Computed values

1. Na<sub>3</sub>Sn (space group I4/mmm), Pb atom occupying a Sn lattice site (Pb<sub>Sn</sub>), 1 out of 8: PBEsol cell length a 4.804 angstrom, c lattice constant 9.543 angstrom, ⟨d<sub>NN</sub>⟩ (dopant site, 12-fold coordination) 3.415 angstrom, change in cell volume per atom 0.492 %
2. α-germanium nitride, C atom occupying a N lattice site (C<sub>N</sub>) (site 1 of 4), 1 out of 16: PBEsol cell length a 8.273 angstrom, c lattice constant 5.986 angstrom, ⟨d<sub>NN</sub>⟩ (dopant site, 3-fold coordination) 1.903 angstrom, change in cell volume per atom 1.195 %
3. InGa<sub>5</sub>As<sub>6</sub> (space group P31m), (10-10) facet, 18.2 Å thin film: SevenNet-l3i5 (machine-learned potential) surface energy σ 0.47 J/m²
4. PtNi<sub>3</sub>Al<sub>4</sub> (space group Cmmm), (100) facet, 14.6 Å thin film: PBEsol vacuum work function 4.33 eV
5. ScAlN<sub>2</sub> (space group R-3m), (11-20) facet, 4.6 Å thin film: PBE CBM depth below vacuum 3.41 eV
6. PtAu<sub>2</sub>Cu<sub>9</sub> (space group P-3m1), (0001) facet, 19.2 Å thin film: PBE computed VBM–CBM gap 0.00 eV
7. BaTa2O6 (space group Pbam), (100) surface, 9.1 Å film: PBEsol average nearest-neighbor distance ⟨d<sub>NN</sub>⟩ 1.998 angstrom, extent of the slab's atomic coordinates along the surface normal 8.356 angstrom, minimum atomic pair distance r<sub>min</sub> 1.826 angstrom
8. Ni<sub>4</sub>ZnCdO<sub>8</sub> (space group I-4): PBEsol net magnetization 0.28 μ_B/atom
9. ReAg<sub>2</sub>Cl<sub>6</sub> (space group R-3), ultrathin sheet, 2-layer stack: rev-vdW-DF2 cleavage energy E<sub>cl</sub> 0.28 J/m²
10. Mo<sub>3</sub>Te<sub>5</sub>Se, ultrathin sheet: PBEsol (remark: doubtful: the cell and its end members may not have kept one structure) enthalpy of mixing from the two-dimensional end members MoTe<sub>2</sub> and MoSe<sub>2</sub> of the same structure type 6.017 meV per atom
11. Mg4SnSi3N8 (space group P-4), neutral Mg vacancy (site 3 of 3), 32-atom cell: PBEsol mean outward displacement of first-shell atoms from the defect site 0.125 angstrom, max. displacement of host atoms 0.125 angstrom
12. β-NiGa, neutral Ni monovacancy (V<sub>Ni</sub>), supercell size: 32 atoms: PBE average DOS within approximately ±0.4 eV of the Fermi level 0.481 states/eV per atom
13. FeCoNi (space group P2/m), (001) facet, 6.1 Å thin film: PBE net magnetization 1.73 μ_B/atom
14. Zn<sub>2</sub>SSe (space group P-4m2), neutral S-on-Se antisite defect (S<sub>Se</sub>), supercell size: 32 atoms: HSE06@PBE computed largest gap near E<sub>F</sub> 2.687 eV, computed energy separation between the highest filled and lowest empty states 2.687 eV
15. Ga<sub>3</sub>AlAs<sub>4</sub> (space group Pmm2), neutral As monovacancy (V<sub>As</sub>) (next to 4 Ga), 32-atom supercell, referenced to the pure elements: PBEsol defect formation energy 3.38 eV
16. Hf<sub>2</sub>ZrS<sub>6</sub> (space group C2/m), ultrathin sheet, 1-layer-thick film: PBEsol computed VBM–CBM gap 1.07 eV